Relaxed structures from a DFT study of these cases:
- N on O's site with added H near the interface of amorphous Al2O3 on amorphous InGa3Zn2O8
- N on O's site near the interface of amorphous Al2O3 on amorphous InGa3Zn2O8

They can include metastable forms and reference structures, such as a clean host or a free molecule. Learned potentials proposed many of the starting structures, and made any amorphous part.

A periodic cell (Al52Ga30HIn10NO157Zn20), relaxed in r2SCAN:
271
Lattice="11 0 0 0 11 0 0 0 25.3497" pbc="T T T"
Ga 8.347 3.915 0.235
O 7.855 9.364 0.196
O 0.26 9.889 0.267
In 2.498 3.897 0.421
Zn 7.557 0.31 0.712
Zn 3.583 0.657 0.663
O 5.587 7.191 0.7
Ga 5.528 5.234 0.945
Ga 9.564 9.072 0.918
Ga 3.421 7.34 0.996
O 3.669 5.463 1.144
O 8.931 5.477 1.133
O 5.78 3.182 1.191
O 1.498 7.724 1.189
In 10.967 6.186 1.252
O 2.955 2.266 1.635
O 8.95 2.825 1.602
O 0.333 0.959 1.742
Zn 10.9 2.842 1.67
O 3.265 10.078 1.701
Zn 1.403 9.724 1.901
O 8.954 10.524 2.126
O 6.274 0.332 2.183
O 0.759 4.44 2.291
O 9.83 7.784 2.313
Ga 6.055 2.086 2.599
O 5.996 5.508 2.777
Zn 8.254 6.341 2.756
O 3.913 7.811 2.774
Ga 10.234 0.394 3.145
O 7.247 7.967 3.138
Ga 5.597 7.273 3.349
Ga 2.819 1.984 3.42
Zn 8.787 3.556 3.363
Ga 3.824 9.834 3.425
In 7.272 9.992 3.491
O 0.333 9.832 3.604
O 4.633 2.497 3.804
O 0.887 6.697 3.847
Zn 4.728 4.551 3.85
Ga 10.667 8.068 3.943
O 7.232 2.441 3.981
Ga 1.25 4.753 4.04
O 2.834 0.313 4.098
O 9.903 1.888 4.192
O 8.713 5.202 4.318
Zn 2.74 7.117 4.295
O 5.385 9.733 4.387
O 1.794 2.945 4.54
O 3.079 5.217 4.603
O 8.678 10.652 4.939
O 2.901 8.889 5.029
Zn 1.566 10.341 5.114
Ga 8.335 1.503 5.219
O 5.123 7.197 5.168
Ga 5.519 2.419 5.484
O 5.829 4.239 5.524
O 10.001 8 5.643
O 0.596 4.768 5.813
Ga 4.561 8.821 5.956
O 6.633 1.068 6.058
In 7.718 5.077 6.159
In 2.455 3.828 6.446
Zn 4.866 5.821 6.446
Zn 10.809 6.418 6.539
O 8.575 2.821 6.601
Zn 10.353 3.555 6.6
O 4.063 2.41 6.684
In 9.166 9.614 6.723
O 0.586 10.322 6.737
O 4.516 10.421 6.991
O 7.144 9.18 7.231
O 9.451 5.293 7.401
Ga 6.292 10.793 7.359
O 1.349 7.101 7.491
O 0.9 2.579 7.551
Zn 1.475 0.712 7.707
O 3.575 5.081 7.728
N 6.433 5.857 7.694
O 4.223 8.022 7.774
Ga 0.895 8.788 7.827
O 8.938 0.266 8.134
Ga 4.429 1.918 8.398
O 10.142 8.832 8.503
In 8.054 2.178 8.591
O 6.134 1.189 8.679
Zn 2.876 6.696 8.715
In 6.239 7.761 8.702
Ga 3.882 9.733 8.665
O 3.106 0.766 8.84
Ga 5.35 4.871 8.925
O 2.075 9.488 8.99
Zn 8.793 5.258 9.208
Ga 0.41 2.746 9.36
O 9.66 3.222 9.581
O 4.523 3.288 9.634
O 7.143 4.018 9.58
O 5.533 9.685 9.583
O 0.281 0.886 9.818
Ga 9.633 10.939 9.839
O 1.655 3.975 9.915
O 4.794 6.326 9.973
O 7.857 7.268 9.96
Ga 9.565 7.927 9.986
Zn 1.98 0.034 10.354
O 10.112 6.234 10.399
Zn 6.292 0.201 10.555
O 8.211 1.005 10.593
H 7.19 3.937 10.56
O 2.112 6.946 10.656
Ga 3.138 3.338 10.85
O 9.826 9.487 11.038
In 0.786 5.412 11.243
O 3.072 9.807 11.342
O 2.502 1.737 11.525
In 9.216 2.554 11.735
Zn 7.894 6.325 11.762
Ga 4.45 6.385 11.779
Ga 2.233 8.314 11.912
O 5.35 1.025 12.046
O 0.011 3.541 12.093
O 8.137 4.41 12.105
O 3.595 4.665 12.059
O 6.114 6.907 12.401
Zn 3.717 0.163 12.55
O 10.328 1.015 12.836
Ga 1.108 1.511 12.787
Ga 9.893 9.114 12.893
O 3.522 7.479 13
O 8.539 7.836 12.982
O 0.665 8.342 13.02
O 0.692 5.651 13.332
Ga 6.216 1.83 13.414
O 2.003 0.028 13.503
Ga 6.766 8.236 13.548
O 8.06 2.086 13.629
O 6.009 3.642 13.684
Zn 4.133 4.114 13.786
Al 7.834 4.075 13.832
O 6.597 10.033 13.779
Al 0.193 4.06 13.878
O 1.403 2.765 14.037
Al 0.749 7.079 14.305
O 9.734 10.013 14.483
Ga 9.476 0.922 14.608
O 9.547 4.014 14.578
O 7.52 5.604 14.776
Al 3.787 7.508 14.835
O 4.232 5.701 15.016
O 5.539 1.341 15.12
O 5.8 7.609 15.095
O 3.437 9.308 15.109
Al 2.065 10.464 15.147
O 2.138 6.829 15.301
Al 6.508 10.828 15.325
O 10.374 7.281 15.354
O 3.336 3.428 15.521
Al 5.905 5.785 15.625
Al 8.807 6.49 15.72
Al 1.537 2.508 15.815
O 0.863 4.298 15.832
O 8.094 0.369 15.922
O 10.585 1.907 15.882
Al 2.571 5.138 15.856
O 2.353 0.949 16.045
Al 9.999 8.989 15.997
O 0.742 9.646 16.039
O 8.305 8.206 16.092
Al 4.841 2.688 16.169
Al 9.858 3.562 16.375
O 5.872 4.119 16.474
O 5.796 9.792 16.529
Al 6.643 8.203 16.751
Al 4.132 9.355 16.761
O 9.052 5.179 16.92
O 8.165 2.868 16.952
O 4.127 7.638 17.025
O 6.748 6.363 17.178
Al 7.385 4.42 17.366
Al 8.046 1.209 17.485
O 2.661 5.295 17.604
O 4.405 1.946 17.665
O 2.976 10.201 17.657
O 1.645 2.58 17.758
Al 1.233 9.627 17.771
Al 2.779 1.031 17.915
Al 2.947 6.968 18.148
O 10.271 9.123 18.076
O 10.42 3.476 18.182
O 1.49 7.959 18.232
O 6.624 0.61 18.335
Al 1.293 4.337 18.357
O 9.46 0.823 18.474
Al 0.02 1.81 18.519
O 6.944 8.53 18.476
O 0.995 0.223 18.564
O 0.22 5.733 18.577
Al 7.345 6.827 18.943
Al 9.564 5.06 18.951
Al 10.849 7.435 18.952
O 7.612 4.779 19.084
O 9.094 6.868 19.076
Al 5.229 1.553 19.217
Al 9.55 10.254 19.332
Al 6.467 10.051 19.401
O 4.802 9.349 19.627
O 3.483 0.944 19.67
O 3.546 6.79 19.777
O 6.063 2.901 20.129
O 1.971 4.246 20.076
O 6.045 6.43 20.085
O 0.565 1.906 20.232
O 8.062 10.1 20.221
Al 1.083 0.158 20.464
Al 6.229 4.689 20.528
O 5.794 0.451 20.622
Al 4.992 7.828 20.625
O 2.191 9.742 20.575
O 9.881 4.699 20.67
O 0.28 7.494 20.672
Al 3.871 10.469 20.67
Al 3.03 5.492 20.832
O 10.542 10.317 20.753
Al 1.386 3.029 21.253
O 4.456 4.587 21.381
Al 6.662 1.8 21.489
Al 0.132 5.827 21.543
Al 1.816 8.155 21.532
O 6.349 8.6 21.561
O 1.889 6.25 21.935
O 3.68 8.207 21.874
Al 7.704 9.578 21.884
O 8.34 2.343 21.966
O 7.271 4.875 22.025
Al 8.957 4.21 22.142
O 1.093 0.412 22.256
O 2.767 2.446 22.253
O 0.49 3.979 22.4
O 3.996 10.929 22.475
Al 10.714 10.179 22.58
Al 4.211 3.386 22.664
O 9.188 9.055 22.706
O 7.186 0.107 22.834
O 5.702 2.45 22.84
O 9.854 6.031 22.76
Al 2.563 0.819 23.04
O 0.905 8.835 23.029
Al 6.645 5.763 23.435
O 5.071 6.386 23.395
Al 8.529 1.37 23.465
Al 9.315 7.471 23.545
Al 4.276 7.903 23.48
Al 5.456 10.804 23.518
O 10.026 0.474 23.86
O 9.306 3.759 23.941
O 7.642 7.113 24.024
Al 0.072 3.965 24.077
O 5.454 9.138 24.118
O 4.097 3.489 24.421
O 2.946 8.008 24.629
O 2.138 0.534 24.687
Al 5.751 2.589 24.768
O 6.683 4.583 24.819
Al 1.119 8.388 24.781
O 5.158 0.859 24.895
O 7.57 1.901 24.864
O 0.953 5.168 24.994
O 10.334 7.696 24.98
O 0.546 2.586 25.072
Al 6.64 8.194 25.053
Al 0.432 0.742 25.222

A periodic cell (Al52Ga30HIn10NO157Zn20), relaxed in r2SCAN:
271
Lattice="11 0 0 0 11 0 0 0 25.3497" pbc="T T T"
Ga 8.357 3.867 0.233
O 7.854 9.36 0.165
O 0.228 9.877 0.25
In 2.466 3.855 0.415
Zn 7.523 0.285 0.73
Zn 3.585 0.635 0.659
O 5.848 7.152 0.796
Ga 5.505 5.071 0.868
Ga 9.54 9.053 0.919
Ga 3.164 7.264 1.025
O 3.677 5.466 1.052
O 5.747 3.097 1.156
O 8.885 5.435 1.172
In 10.89 6.143 1.244
O 1.367 7.71 1.203
O 2.937 2.237 1.638
O 8.954 2.783 1.6
O 0.302 0.903 1.731
Zn 10.902 2.8 1.692
O 3.24 10.069 1.725
Zn 1.358 9.898 1.9
O 8.9 10.484 2.143
O 6.234 0.292 2.206
O 0.76 4.417 2.265
O 9.747 7.765 2.325
Ga 6.028 2.059 2.613
O 5.998 5.406 2.687
Ga 5.659 7.251 2.661
O 3.903 7.761 2.7
Zn 8.274 6.309 2.845
Ga 10.172 0.369 3.16
Ga 2.829 1.992 3.434
Zn 8.78 3.54 3.36
O 7.179 7.89 3.39
Ga 3.814 9.849 3.448
O 0.298 9.826 3.603
In 7.226 9.973 3.556
O 4.628 2.517 3.812
O 0.86 6.698 3.797
Zn 4.766 4.62 3.91
Ga 10.638 8.062 3.936
O 7.223 2.436 3.961
Ga 1.236 4.754 4.02
O 2.801 0.312 4.103
O 9.891 1.882 4.173
Zn 2.716 7.107 4.252
O 8.706 5.16 4.358
O 1.779 2.948 4.523
O 3.067 5.242 4.515
O 5.34 9.759 4.45
O 8.674 10.659 4.931
O 2.893 8.859 4.99
H 6.112 7.379 5.12
Zn 1.535 10.333 5.116
Ga 8.321 1.513 5.217
O 5.169 7.198 5.276
Ga 5.501 2.436 5.499
O 5.843 4.255 5.555
O 9.949 7.99 5.625
O 0.553 4.77 5.766
O 6.61 1.066 6.034
Ga 4.483 8.853 6.019
In 7.757 5.033 6.243
In 2.397 3.796 6.432
Zn 10.796 6.418 6.543
O 8.576 2.818 6.578
Zn 10.365 3.537 6.627
Zn 4.858 5.738 6.618
O 4.05 2.415 6.681
In 9.136 9.616 6.732
O 0.565 10.33 6.728
O 4.451 10.448 7.022
O 7.089 9.196 7.188
O 9.501 5.26 7.441
Ga 6.243 10.811 7.351
O 0.906 2.549 7.544
O 1.323 7.149 7.461
O 3.385 5.118 7.625
N 6.465 5.911 7.719
Zn 1.492 0.672 7.756
O 4.18 8.048 7.818
Ga 0.865 8.813 7.847
O 8.935 0.269 8.14
Ga 4.435 1.982 8.41
O 10.106 8.831 8.49
In 8.035 2.178 8.592
O 6.111 1.18 8.67
Zn 2.848 6.663 8.675
In 6.225 7.793 8.742
Ga 3.858 9.768 8.724
O 3.118 0.836 8.899
O 2.034 9.583 8.978
Ga 5.76 4.837 9.149
Zn 8.92 5.066 9.288
Ga 0.485 2.728 9.376
O 7.316 3.92 9.533
O 9.738 3.154 9.563
O 4.58 3.366 9.614
O 5.515 9.702 9.604
O 0.308 0.876 9.822
O 1.703 4.003 9.886
Ga 9.643 10.954 9.85
O 4.905 6.284 10.004
Ga 9.535 7.939 9.984
O 7.805 7.424 10.069
Zn 1.988 0.084 10.411
O 10.122 6.245 10.351
Zn 6.296 0.22 10.56
O 8.211 0.981 10.606
O 2.141 6.984 10.618
Ga 3.198 3.394 10.828
O 9.892 9.496 11.034
In 0.819 5.45 11.19
O 3.088 9.836 11.35
O 2.523 1.82 11.558
In 9.134 2.618 11.667
Zn 7.892 6.329 11.75
Ga 4.497 6.394 11.791
Ga 2.255 8.331 11.907
O 5.355 1.058 12.048
O 0.028 3.53 11.987
O 3.589 4.707 12.069
O 8.325 4.517 12.219
O 6.137 6.896 12.461
Zn 3.715 0.22 12.556
O 10.318 1.111 12.84
Ga 1.1 1.613 12.794
Ga 9.913 9.127 12.884
O 3.537 7.488 12.989
O 8.568 7.853 12.999
O 0.696 8.357 13.026
O 0.638 5.667 13.298
Ga 6.221 1.891 13.398
O 1.986 0.108 13.492
O 8.061 2.139 13.637
Ga 6.801 8.253 13.556
O 6.031 3.703 13.659
Al 0.081 4.071 13.701
Zn 4.15 4.151 13.787
O 6.607 10.049 13.769
Al 7.864 4.109 13.865
O 1.314 2.877 14.089
Al 0.746 7.079 14.296
O 9.758 10.043 14.469
Ga 9.486 0.958 14.595
O 9.588 4.04 14.631
O 7.542 5.617 14.823
Al 3.788 7.515 14.825
O 4.251 5.72 15.03
O 5.546 1.376 15.102
O 5.813 7.632 15.101
O 3.415 9.324 15.077
Al 2.045 10.493 15.12
O 2.14 6.802 15.277
Al 6.516 10.86 15.302
O 10.388 7.295 15.363
O 3.341 3.441 15.505
Al 5.919 5.807 15.634
Al 8.826 6.507 15.747
O 8.102 0.39 15.908
O 10.591 1.907 15.915
Al 1.5 2.521 15.851
Al 2.605 5.141 15.893
O 2.348 0.966 16.033
Al 10.005 9.01 15.984
O 0.748 9.66 16.034
O 0.913 4.294 16.14
O 8.314 8.226 16.093
Al 4.843 2.705 16.162
Al 9.9 3.579 16.411
O 5.877 4.132 16.477
O 5.797 9.828 16.512
Al 6.642 8.23 16.736
Al 4.129 9.388 16.716
O 8.177 2.884 16.951
O 9.066 5.195 16.953
O 4.129 7.678 17.011
O 6.75 6.385 17.19
Al 7.394 4.429 17.364
Al 8.065 1.224 17.474
O 2.743 5.324 17.636
O 4.407 1.952 17.654
O 2.989 10.212 17.654
O 1.65 2.531 17.807
Al 1.242 9.629 17.76
Al 2.782 1.035 17.912
O 10.273 9.116 18.069
O 10.406 3.462 18.223
Al 1.278 4.353 18.226
Al 2.977 7 18.158
O 1.503 7.967 18.233
O 6.634 0.633 18.326
O 9.458 0.814 18.483
Al 0.027 1.802 18.546
O 6.942 8.555 18.462
O 0.991 0.195 18.586
O 0.219 5.742 18.573
Al 7.345 6.85 18.935
Al 10.854 7.439 18.946
Al 9.568 5.063 18.951
O 7.599 4.786 19.087
O 9.091 6.878 19.096
Al 5.23 1.568 19.202
Al 9.547 10.239 19.326
Al 6.472 10.08 19.368
O 3.497 0.946 19.665
O 4.831 9.352 19.672
O 3.554 6.821 19.796
O 1.962 4.247 20.035
O 6.042 2.923 20.123
O 6.056 6.454 20.098
O 8.052 10.073 20.22
O 0.559 1.872 20.262
Al 1.082 0.128 20.47
Al 6.241 4.707 20.507
O 5.81 0.47 20.615
O 2.214 9.725 20.593
O 9.873 4.687 20.669
O 0.29 7.484 20.668
Al 4.994 7.833 20.661
Al 3.878 10.486 20.664
Al 3.021 5.482 20.794
O 10.538 10.291 20.75
Al 1.398 3.034 21.215
O 4.457 4.619 21.406
Al 6.648 1.828 21.468
Al 0.143 5.803 21.516
Al 1.825 8.127 21.532
O 6.332 8.566 21.657
O 1.892 6.223 21.925
O 3.679 8.151 21.926
Al 7.699 9.553 21.878
O 8.325 2.322 21.972
O 7.268 4.862 22.019
Al 8.96 4.196 22.138
O 2.768 2.432 22.239
O 1.097 0.366 22.268
O 0.497 3.955 22.387
O 4 10.909 22.472
Al 10.711 10.152 22.568
Al 4.2 3.388 22.66
O 9.189 9.036 22.692
O 5.691 2.443 22.833
O 9.884 6.006 22.753
O 7.181 0.056 22.854
Al 2.564 0.805 23.035
O 0.886 8.798 23.031
Al 6.649 5.729 23.437
Al 8.502 1.312 23.451
Al 9.332 7.45 23.506
Al 4.24 7.862 23.536
Al 5.453 10.741 23.51
O 5.082 6.367 23.591
O 10.019 0.457 23.844
O 9.306 3.763 23.94
O 7.665 7.078 23.974
Al 0.071 3.961 24.059
O 5.41 9.096 24.176
O 4.091 3.463 24.425
O 2.13 0.528 24.688
Al 5.75 2.523 24.735
O 2.889 7.982 24.668
O 6.697 4.519 24.797
Al 1.053 8.379 24.783
O 5.154 0.807 24.88
O 7.568 1.862 24.859
O 0.945 5.161 24.993
O 10.29 7.675 24.979
Al 6.687 8.17 24.985
O 0.533 2.578 25.071
Al 0.406 0.735 25.185

A periodic cell (Al52Ga30HIn10NO157Zn20), relaxed in r2SCAN:
271
Lattice="11 0 0 0 11 0 0 0 25.3497" pbc="T T T"
Ga 8.343 3.927 0.231
O 7.841 9.378 0.181
O 0.252 9.89 0.251
In 2.49 3.895 0.428
Zn 7.532 0.324 0.722
Zn 3.585 0.651 0.662
O 5.574 7.187 0.662
Ga 9.55 9.086 0.901
Ga 5.524 5.242 0.961
Ga 3.425 7.338 0.989
O 3.665 5.462 1.134
O 8.92 5.486 1.139
O 5.773 3.198 1.19
O 1.496 7.727 1.184
In 10.96 6.196 1.261
O 2.956 2.256 1.633
O 8.935 2.837 1.6
O 0.32 0.955 1.726
Zn 10.877 2.833 1.651
O 3.245 10.065 1.685
Zn 1.38 9.72 1.896
O 8.924 10.535 2.115
O 6.248 0.353 2.204
O 0.754 4.422 2.253
O 9.796 7.803 2.289
Ga 6.034 2.113 2.608
O 5.983 5.534 2.793
Zn 8.222 6.349 2.754
O 3.904 7.793 2.771
Ga 10.21 0.402 3.127
O 7.226 7.968 3.163
Ga 2.809 1.976 3.418
Zn 8.777 3.587 3.357
Ga 5.575 7.292 3.426
Ga 3.786 9.815 3.411
In 7.238 9.995 3.494
O 0.297 9.836 3.589
O 4.61 2.534 3.809
O 0.806 6.681 3.797
Zn 4.71 4.594 3.877
Ga 10.611 8.077 3.931
O 7.215 2.498 3.97
Ga 1.202 4.723 4.008
O 2.819 0.3 4.095
O 9.88 1.895 4.167
Zn 2.667 7.088 4.23
O 8.693 5.225 4.33
O 5.343 9.647 4.368
O 1.745 2.911 4.522
O 3.013 5.2 4.533
O 8.642 10.668 4.93
O 2.819 8.857 4.98
Zn 1.524 10.343 5.105
Ga 8.303 1.52 5.185
O 5.063 7.139 5.226
Ga 5.484 2.461 5.489
O 5.816 4.274 5.571
O 9.926 8.002 5.622
O 0.523 4.746 5.761
Ga 4.446 8.766 5.941
O 6.572 1.07 5.983
In 7.715 5.103 6.184
In 2.398 3.812 6.403
Zn 10.743 6.401 6.484
O 8.553 2.792 6.582
Zn 10.328 3.51 6.579
Zn 4.832 5.776 6.571
O 4.027 2.41 6.669
In 9.105 9.631 6.719
O 0.504 10.302 6.713
O 4.394 10.392 6.922
O 7.062 9.237 7.176
Ga 6.156 10.816 7.26
O 9.457 5.255 7.431
O 0.883 2.557 7.546
O 1.255 7.095 7.462
Zn 1.418 0.669 7.713
O 3.417 5.087 7.66
N 6.466 5.946 7.736
O 4.079 8.017 7.777
Ga 0.796 8.768 7.817
O 8.98 0.266 8.162
Ga 4.386 1.971 8.399
O 10.03 8.711 8.465
O 6.066 1.152 8.628
In 8 2.145 8.579
In 6.109 7.848 8.599
Ga 3.76 9.77 8.625
Zn 2.76 6.62 8.665
O 3.072 0.789 8.831
O 1.95 9.557 8.951
Ga 5.666 4.833 9.092
Zn 8.802 4.992 9.217
Ga 0.452 2.741 9.359
O 7.215 3.878 9.469
O 9.702 3.169 9.61
O 4.509 3.353 9.602
O 5.374 9.701 9.552
O 0.289 0.911 9.861
O 1.618 4.041 9.941
Ga 9.633 10.99 9.882
O 4.892 6.306 9.998
Ga 9.475 8.021 10.041
O 7.627 8.127 10.103
Zn 1.962 0.049 10.372
Zn 6.237 0.177 10.491
O 9.714 6.265 10.543
O 8.175 0.965 10.617
O 1.881 6.957 10.587
Ga 3.148 3.43 10.838
H 7.16 7.868 10.933
O 9.997 9.532 11.046
In 0.595 5.423 11.22
O 3.027 9.787 11.328
O 2.518 1.805 11.508
In 9.168 2.542 11.717
Ga 4.675 6.367 11.803
Ga 2.26 8.247 11.87
O 5.354 0.979 12.043
O 10.989 3.536 12.11
O 3.718 4.699 12.065
Zn 8.278 6.205 12.147
O 8.234 4.354 12.263
O 6.376 7.025 12.277
Zn 3.697 0.164 12.512
O 10.338 1.011 12.835
Ga 1.109 1.561 12.754
O 3.647 7.467 12.913
Ga 10.046 9.223 12.905
O 8.697 7.907 13.023
O 0.754 8.364 13.07
O 0.529 5.691 13.317
Ga 6.229 1.775 13.407
O 2.002 0.069 13.484
Ga 6.907 8.286 13.594
O 8.07 2.027 13.68
O 6.04 3.59 13.742
Zn 4.166 4.08 13.784
O 6.696 10.069 13.799
Al 7.861 3.974 13.939
Al 0.182 4.062 13.9
O 1.413 2.786 14.035
Al 0.737 7.082 14.329
O 9.79 10.037 14.519
Ga 9.508 0.931 14.633
O 9.567 3.939 14.653
O 7.578 5.598 14.779
Al 3.833 7.498 14.767
O 4.292 5.697 14.992
O 5.851 7.604 15.048
O 5.567 1.321 15.136
O 3.457 9.293 15.064
Al 2.086 10.469 15.116
O 2.189 6.794 15.213
O 10.406 7.277 15.436
Al 6.563 10.838 15.354
O 3.375 3.424 15.513
Al 5.952 5.783 15.621
Al 1.566 2.507 15.811
O 0.908 4.31 15.828
Al 2.617 5.131 15.843
Al 8.825 6.496 15.792
O 10.633 1.887 15.929
O 8.143 0.354 15.968
O 2.389 0.947 16.03
Al 10.031 9.002 16.033
O 0.79 9.637 16.035
O 8.317 8.225 16.081
Al 4.882 2.683 16.163
Al 9.88 3.532 16.42
O 5.909 4.122 16.481
O 5.817 9.78 16.514
Al 4.151 9.347 16.718
Al 6.66 8.207 16.76
O 8.183 2.852 16.987
O 9.071 5.157 16.952
O 4.166 7.633 17.003
O 6.794 6.373 17.166
Al 7.406 4.402 17.396
Al 8.071 1.194 17.523
O 2.697 5.304 17.59
O 3.019 10.198 17.637
O 4.438 1.953 17.663
O 1.684 2.583 17.75
Al 1.282 9.63 17.762
Al 2.816 1.03 17.904
Al 2.989 6.973 18.142
O 10.296 9.126 18.062
O 10.456 3.47 18.196
O 1.525 7.958 18.217
O 6.638 0.592 18.343
Al 1.327 4.34 18.345
O 9.493 0.821 18.494
Al 0.059 1.799 18.508
O 6.966 8.528 18.482
O 1.033 0.22 18.554
O 0.247 5.733 18.561
Al 10.884 7.434 18.939
Al 9.593 5.064 18.951
Al 7.369 6.829 18.957
O 7.627 4.79 19.101
O 9.122 6.874 19.06
Al 5.25 1.546 19.218
Al 9.573 10.245 19.335
Al 6.481 10.039 19.424
O 4.813 9.344 19.626
O 3.509 0.938 19.659
O 3.568 6.789 19.775
O 6.085 2.898 20.125
O 1.987 4.25 20.07
O 6.059 6.431 20.086
O 0.594 1.901 20.224
O 8.087 10.105 20.224
Al 1.104 0.156 20.461
Al 6.238 4.688 20.535
O 5.811 0.448 20.628
Al 5.006 7.829 20.63
O 2.208 9.742 20.564
O 9.899 4.703 20.667
O 0.303 7.492 20.659
O 10.569 10.305 20.747
Al 3.887 10.466 20.67
Al 3.046 5.494 20.83
Al 1.397 3.034 21.247
O 4.468 4.578 21.372
Al 6.675 1.8 21.494
Al 0.149 5.828 21.544
Al 1.83 8.159 21.529
O 6.372 8.615 21.537
O 1.907 6.253 21.933
O 3.691 8.219 21.869
Al 7.721 9.59 21.888
O 8.352 2.349 21.967
O 7.282 4.877 22.025
Al 8.969 4.218 22.141
O 2.774 2.447 22.244
O 1.106 0.409 22.252
O 0.501 3.985 22.395
O 4.005 10.937 22.472
Al 10.728 10.181 22.578
Al 4.216 3.386 22.663
O 9.861 6.037 22.748
O 9.202 9.059 22.704
O 7.197 0.115 22.835
O 5.708 2.452 22.839
Al 2.572 0.823 23.038
O 0.914 8.832 23.023
O 5.078 6.39 23.348
Al 6.648 5.765 23.433
Al 8.537 1.379 23.471
Al 9.32 7.472 23.539
Al 4.276 7.901 23.477
Al 5.463 10.812 23.517
O 10.035 0.481 23.85
O 9.312 3.77 23.94
O 7.645 7.118 24.014
Al 0.079 3.973 24.075
O 5.455 9.14 24.101
O 4.092 3.484 24.417
O 2.945 8.001 24.621
O 2.144 0.533 24.682
Al 5.75 2.598 24.77
O 6.678 4.59 24.816
Al 1.117 8.383 24.777
O 5.167 0.86 24.9
O 7.57 1.91 24.863
O 0.95 5.179 24.992
O 10.333 7.696 24.972
Al 6.638 8.198 25.041
O 0.553 2.587 25.059
Al 0.436 0.742 25.212
